Computed values

bare Si(100), with buckled dimers (p(2×2)) versus methylated amorphous SiO2 (a model of SiOCH), with 2.8 Si-CH3 and 1.4 OH per nm², initial uptake of (tert-butyl)phosphine with no inhibitor, p_precursor = 10 Pa by transition-state theory on HSE06-D3(BJ)//r2SCAN+rVV10 (no better than guessing on published processes) (remark: r2SCAN+rVV10 missed its lab check on sticking probabilities; first steps on ideal surfaces, not a film's selectivity; one patch of a glass that a learned potential made; the slab may have a lower form; this approach missed its lab check on selectivity; uptake on SiOCH may be too low; uptake on bare Si may be too low) → log10 S at 400 °C (S being the uptake rate on bare Si divided by that on SiOCH) 22.1